In-Ga-Zn oxide (amorphous, 2:1:3 metal atomic ratio), Zn atom (bonded to 4 O; 3.80 Å from the defect) at two interstitial H from a split H2 (charge 0; as one H on metal and a hydroxyl; the metals nearest to either H are Zn at 1.7 Å, Zn at 1.8 Å, Zn at 2.2 Å, In at 2.6 Å and In at 2.8 Å); LAK on r2SCAN geometries (remark: such values missed their lab check; a learned potential made the glass); nuclear quadrupole coupling constant C_Q of ⁶⁷Zn 24.1 MHz
In-Ga-Zn oxide (amorphous, 5:1:6 metal atomic ratio), Zn atom (neighbours O at 1.90, 1.96, 1.98 and 1.98 Å; nearest metal In at 3.06 Å; 2.43 Å from the defect) at interstitial H (charge +1; as a hydroxyl; nearest metals Zn at 2.4 Å, Zn at 2.4 Å, In at 2.6 Å, Ga at 2.7 Å and In at 2.9 Å); DFT (r2SCAN) (remark: such values missed their lab check; a learned potential made the glass); nuclear quadrupole coupling constant C_Q of ⁶⁷Zn 10.3 MHz; EFG tensor asymmetry 0.46
In-Ga-Zn oxide (amorphous, 1:3:2 metal atomic ratio), Zn atom (bonded to 4 O at 1.98 to 2.01 Å), undefected host, quenched structure no. 8; HSE06 on r2SCAN geometries (remark: such values missed their lab check; a learned potential made the glass); nuclear quadrupole coupling constant C_Q of ⁶⁷Zn -13.3 MHz
a-In-Zn-O (cation ratio In:Zn = 1:3), Zn atom (bonded to 4 O; 3.73 Å from the defect) at an O vacancy (charge +2; the missing O was bonded to 1 In and 3 Zn; nearest metals Zn at 2.1 Å, Zn at 2.1 Å, In at 2.5 Å, Zn at 2.8 Å and In at 3.3 Å); DFT (r2SCAN) (remark: such values missed their lab check; a learned potential made the glass; the sign means little, as η is near 1); nuclear quadrupole coupling constant C_Q of ⁶⁷Zn -24.4 MHz; EFG tensor asymmetry 0.91